| formula | symmetry | system | functional | result |
|---|---|---|---|---|
| CdGaAsS | R3m | (11-20) surface, 12.1 Å film | PBEsol | E_vac − E_CBM 4.1 eV |
| Ga1 Rh2 Sc4 | R-3m, No. 166 | - | LDA | DOS within ~0.4 eV of EF 0.683 states/eV per atom |
| Mg2GaSbN4 | Pmn21 | Hg substituting for Ga, 1 in 4 | r²SCAN+rVV10 | M_tot per cell 1 μB; largest on-site spin moment 0.448 μB |
| Ag1 As1 Cu1 O4 | I-4, No. 82 | - | optB86b-vdW | largest on-site spin moment 0.538 μB |